Formula	Space group	Method	Result
Al3 Ga1 Pd4 Y2	P$\bar{4}$m2	r2SCAN meta-GGA	electrons per atom (filled shells, Y 4d) 1.9; band centre from the Fermi level (filled shells, Y 4d) -2.28 eV; electrons per atom (filled shells, Pd 4d) 9.3; band centre from the Fermi level (filled shells, Pd 4d) -3.78 eV; electrons per atom (filled shells, Ga 4s) 1.1; band centre from the Fermi level (filled shells, Ga 4s) -6.81 eV
Ga3 O14 Sb1 Si2 Sr3	P321	r2SCAN meta-GGA	electrons per atom (filled shells, Ga 4s) 0.5; band centre from the valence band top (filled shells, Ga 4s) -5.52 eV; electrons per atom (filled shells, Ga 4p) 0.8; band centre from the valence band top (filled shells, Ga 4p) -3.23 eV; electrons per atom (filled shells, Sb 5s) 0.7; band centre from the valence band top (filled shells, Sb 5s) -7.31 eV
Rb3KPd2As2	Pm	r2SCAN+rVV10	electrons per atom (filled shells, As 4s) 1.7; band centre from the Fermi level (filled shells, As 4s) -10.05 eV; electrons per atom (filled shells, As 4p) 4.3; band centre from the Fermi level (filled shells, As 4p) -1.75 eV
ZrRhPdSn	F-43m	r2SCAN meta-GGA	electrons per atom (filled shells, Sn 5s) 1.3; band centre from the Fermi level (filled shells, Sn 5s) -8.57 eV; electrons per atom (filled shells, Sn 5p) 2.9; band centre from the Fermi level (filled shells, Sn 5p) -3.78 eV
Cs3 F6 Tl1	I4/mmm	r2SCAN meta-GGA	electrons per atom (filled shells, Cs 5p) 5.9; band centre from the valence band top (filled shells, Cs 5p) -5.84 eV; electrons per atom (filled shells, Tl 6s) 0.6; band centre from the valence band top (filled shells, Tl 6s) -4.53 eV; electrons per atom (filled shells, Tl 6p) 0.5; band centre from the valence band top (filled shells, Tl 6p) -2.49 eV
Co1 Hf2 La1 N4	Cmcm	r2SCAN meta-GGA	electrons per atom (filled shells, La 5d) 1.5; band centre from the Fermi level (filled shells, La 5d) -3.91 eV; electrons per atom (filled shells, La 4f) 0.3; band centre from the Fermi level (filled shells, La 4f) -2.69 eV; electrons per atom (filled shells, Co 3d) 7.4; band centre from the Fermi level (filled shells, Co 3d) -2.86 eV
Cr2Ni9Al	P4/mmm	r2SCAN meta-GGA	electrons per atom (filled shells, Cr 3d) 5.1; band centre from the Fermi level (filled shells, Cr 3d) -2.45 eV; electrons per atom (filled shells, Ni 3d) 8.8; band centre from the Fermi level (filled shells, Ni 3d) -2.13 eV; electrons per atom (filled shells, Al 3p) 2.5; band centre from the Fermi level (filled shells, Al 3p) -4.38 eV
Cs6SI2Br2	C2/m	r2SCAN+rVV10	electrons per atom (filled shells, Cs 5p) 6.0; band centre from the valence band top (filled shells, Cs 5p) -8.48 eV; electrons per atom (filled shells, S 3p) 5.5; band centre from the valence band top (filled shells, S 3p) -0.03 eV; electrons per atom (filled shells, I 5p) 5.8; band centre from the valence band top (filled shells, I 5p) -2.07 eV
Bi1 In1 Y1	I4/mmm	r2SCAN+rVV10	electrons per atom (filled shells, Y 4d) 2.1; band centre from the Fermi level (filled shells, Y 4d) -2.33 eV; electrons per atom (filled shells, In 5s) 1.3; band centre from the Fermi level (filled shells, In 5s) -5.21 eV; electrons per atom (filled shells, In 5p) 1.9; electrons per atom (filled shells, Bi 6s) 1.6
Te5 Ti1 Tl1 U1	Pmma	r2SCAN+rVV10	electrons per atom (filled shells, Tl 6s) 2.0; band centre from the Fermi level (filled shells, Tl 6s) -5.47 eV; electrons per atom (filled shells, Tl 6p) 0.9; electrons per atom (filled shells, U 6d) 2.6; electrons per atom (filled shells, U 5f) 3.0; band centre from the Fermi level (filled shells, U 5f) -0.72 eV
Ag1 Mg1 Zr2	P4mm	r2SCAN meta-GGA	electrons per atom (filled shells, Zr 4d) 3.1; band centre from the Fermi level (filled shells, Zr 4d) -1.54 eV; electrons per atom (filled shells, Ag 4d) 9.8; band centre from the Fermi level (filled shells, Ag 4d) -5.38 eV
F5 H6 N2 Sb1	Pnma	r2SCAN+rVV10	electrons per atom (filled shells, Sb 5s) 1.7; band centre from the valence band top (filled shells, Sb 5s) -4.87 eV; electrons per atom (filled shells, Sb 5p) 1.2; band centre from the valence band top (filled shells, Sb 5p) -3.65 eV; electrons per atom (filled shells, N 2p) 3.8; band centre from the valence band top (filled shells, N 2p) -7.60 eV